Simulation summary

With HSE06 ΔSCF on r²SCAN+rVV10 geometries, we obtain for a C atom (in C5H7O2; bonded to H and 2 C) of reacted acetylacetone (enol) (split into C5H7O2 (on In) and H (on O)) on fluorinated bixbyite-type In2O3(111) with 3.4 F atoms/nm² in bridge sites (surface coverage 0.56 nm⁻²) (remark: its lab check passed, but had no case like this; other products may be lower) a C 1s binding energy (referenced to the vacuum level of the adsorbate-free surface, calibrated to one measured line) of 289.55 eV.
With GGA-PBEsol, we obtain for Mo at the Σ5 (001) twist grain boundary in fcc Rh (1.38 solute atoms per nm²) (remark: the same calculation in r2SCAN missed its lab check) a most negative segregation energy among the sites, from the most stable site in bulk Rh (negative = attractive) of -0.17 eV.
Calculations on Rh in solid solution in NbSi2 (niobium disilicide) (P6_222, No. 180) (chemical-potential range limited by precipitation of the pure elements or by vacancies forming spontaneously, without other compounds as competing phases) with r²SCAN (remark: this method missed its lab check) yield an equilibrium activation energy for diffusion by the Si vacancy mechanism, relative to its most stable site (Nb-rich limit) of 2.11 eV and an activation energy for Si-vacancy-mediated diffusion at equilibrium under Si-rich conditions, referenced to the most stable site of 4.59 eV.
Calculations on an NbOI2-type monolayer of NbOFCl (Cl and F on alternate bridges, with the metals paired across Cl) (relaxed from a polar start) with r²SCAN+rVV10 (remark: not checked against measurements; another form is lower than the polar one) yield a cell length along the metal-oxygen chain axis of 3.855 Å, a lattice parameter along the halogen-bridged axis of 6.227 Å, a distance between the top and bottom atomic planes of 3.90 Å, a metal dimerisation, long minus short metal-metal distance across the halogen bridges of 0.407 Å, a 2D polarization (in-plane) of 138 pC/m and an effective charge per metal atom averaged over the polar displacement of 9.9 e.
Calculations on the Si-H pair (Si_In–H_i) in CuAu-I ordered GaInAs2 (P-4m2, No. 115) (In and Ga in alternate (001) planes (the real alloy is mostly random), charge 0, Cs symmetry, local vibrational mode: the 3rd highest of 5, a bend or wag of H across its bond to Si) with RPBE at r²SCAN's lattice yield a harmonic wavenumber for a supercell of 64 lattice sites with single-k-point sampling of 784 cm-1.
With r²SCAN+rVV10, we obtain for polar orthorhombic (Pca21) ZrO2 with La on 6.25% of the cation sites and Ta on 6.25% of the cation sites ((001) film at +2% biaxial strain, one quasi-random Zr28La2Ta2O64 cell) a CN_eff(Ta) of 5.9 and a mean Ta bond length of 2.032 Å.
With rev-vdW-DF2, we obtain for the AlCl3 adsorbate on the Al3Sc(111) slab with mixed Al–Sc termination and a pre-existing Br adlayer of 7.7 atoms/nm² (supercell area of 1.16 nm²) (remark: this method missed its lab check on clean surfaces; it binds differently on the clean surface) a change in E_ads with respect to the pristine surface (positive = less strongly bound) of 1.18 eV.
With HSE06-D3//r²SCAN+rVV10, we obtain for CoCp(CO)2 adsorbed on bare rutile TiO2(110) (0.87 intact molecules per nm²) (remark: not checked against measurements; depends on the slab's thickness) an adsorption energy (negative if bound) of -1.18 eV.
Calculations on Mo replacing Si (Mo_Si) in 4H-silicon carbide (4H polytype, charge -1, spin 3/2, on the quasi-cubic site of Si, about Cs symmetry, nucleus: Si with 4 C at 1.85 to 1.91 Å, 3.16 Å from the atom with the most spin, mean of 2 alike) with DD-PBE0 on HSE06 geometries (remark: the isotropic part lacks core polarization) yield an isotropic ²⁹Si hyperfine parameter A_iso of -15.5 MHz and an anisotropic ²⁹Si hyperfine constant b (A∥ = a + 2b) of -0.75 MHz.
With PBE0-D3(BJ)/SMD//B3LYP-D4, we obtain for the aqueous cleavage of the Mo-O bond of MoO2(OH)-OMoO2OH (a cluster model of MoO3) by water (1 further explicit water, in pure water, hydrolysis) (remark: this method missed its lab check; includes the metal's uptake of water; the metal may hold too few waters; forms with a further bridge, which can be much lower, were left out) a ΔG(separated reactants → reactant complex) at 25 °C of 10.4 kJ mol⁻¹, a Gibbs energy of the transition state relative to the separated reactants (Mo-O breaks and 2 H transfers, 25 °C) of 29.8 kJ/mol and a G_rel of the product complex (25 °C, reference: infinitely separated reactants) of 11.6 kJ mol⁻¹.
Calculations on wurtzite GaN co-doped with Sr (8.33% of cation sites) and Zr (8.33% of cation sites) (no applied stress, one SQS realization with cell contents Ga40Sr4Zr4N48) with HSE (remark: the same calculation in r2SCAN+rVV10 missed its lab check) yield an ε_∞,⊥ of 5.43 and an ε_∞,∥ of 5.59.
Calculations on an O atom (bonded to 1 In and 2 Ga; 3.72 Å from the defect) at interstitial H (charge -1; as a hydroxyl; nearest metals Ga at 2.4 Å, Ga at 2.6 Å, Ga at 2.6 Å, In at 2.7 Å and In at 3.4 Å) in amorphous indium-gallium oxide (1:1 In:Ga) with r²SCAN (remark: such values missed their lab check; a learned potential made the glass; metals trap two of the electrons, and in HSE06 such forms are almost never as stable as charge +1) yield a ¹⁷O C_Q of 5.27 MHz and an asymmetry parameter of the nuclear quadrupole interaction of 0.07.
Calculations on interstitial O next to a vacancy of Si in OsSi (Pm-3m) with GGA-PBEsol (remark: not checked against measurements) yield a formation-energy difference from O_Si of 0.12 eV, a formation energy relative to the most stable O site in the extreme Os-rich limit, where a native defect has zero formation energy of 0.12 eV, a formation energy relative to the most stable O site in the extreme Si-rich limit, where a native defect has zero formation energy of 4.19 eV and a formation energy relative to the most stable O site, at the midpoint of the chemical potential range of 1.89 eV.
With optB88-vdW//rev-vdW-DF2, we obtain for the reaction Hf(CH3O)(MeCp)2N* + H* → Hf(MeCp)2N* + CH3OH* on Hf/N-terminated HfN(100) (remark: the same calculation in rev-vdW-DF2 missed its lab check; a much lower path may exist) a reaction barrier referenced to the separately adsorbed reactants of 2.89 eV.
Calculations on the reaction OH(surface) + 1/2 F2(g) → F(surface) + 1/2 O2(g) + 1/2 H2(g) on Ge(100)-(2×1):H,OH (one OH and one H per dimer, every OH on the same side of the row) after substituting F for 3.1 OH per nm² (1.28 nm² supercell) with HSE06//r²SCAN+rVV10 (remark: r2SCAN+rVV10 missed its lab check on metals) yield a mean energy change of the reaction on going from zero to this coverage of -0.59 eV.
Calculations on an N dangling bond (backed by three Ga) with S in place of the N near the interface of Al2SiO5 on GaN(0001) (1.2 Å into the GaN from interface 2, the N face, (000-1), of GaN against Al2SiO5) with HSE (remark: one site in one model; shallow levels aren't counted) yield a lowest-energy charge state over the entire GaN bandgap of 0.00 e.